1. Sc3AuO6 [P-1], (100) surface, 6.4 Å film: HSE06 E$_{vac}$ − E$_{CBM}$ 2.9 eV
2. AlSbTeZn [R3m, rhombohedral], (11$\bar{2}$0) surface, 6.5 Å thin film: LDA E$_{vac}$ − E$_{CBM}$ 4.6 eV
3. CuInMgTe$_{3}$ [Cm, monoclinic], (010) surface, 8.9 Å thin film: HSE03 E$_{vac}$ − E$_{CBM}$ 3.6 eV
4. Ca$_{2}$CuFeO$_{3}$S [P4/nmm, tetragonal], (100) surface, 7.5 Å thin film: HSE06 (remark: doubtful) E$_{vac}$ − E$_{CBM}$ 3.1 eV